Computed values

At the r²SCAN molecular dynamics level, the recoil ejection of HfCl from the surface of Cl-substituted a-HfO2 that started with 6.7 OH per nm², with 1.7 Cl per nm² replacing OH (outward-normal kick to the whole HfCl group incl. shared ligands, 6 Hf-O and 1 Cl-Hf bonds to the surface, Hf 3.57 Å below the highest atom, 1.19 nm² cell, 0 K, one trajectory, 13.71 eV recoil, departing fragment = kicked atoms plus ligands that stayed on them, minus any that broke away) (remark: may be off, as the trajectory didn't conserve energy well; a learned potential made the glass) shows a M_frag (atomic spheres) at 190.18 fs of 0.00 μB, a M_frag (atomic spheres) at 238.18 fs of 0.00 μB, a M_frag (atomic spheres) at 293.65 fs of 0.00 μB, a M_frag (atomic spheres) at 350.63 fs of 0.00 μB and a M_frag (atomic spheres) at 409.58 fs of 0.00 μB.